Crystal, Theory, Binding energy [meV], Rms radius [nm], Freeze-out temperature [K]
InP with 2.3×10¹³ cm⁻³ Mg at +0.6% strain, VASP (PBEsol), 28.3, 3.49, 38.8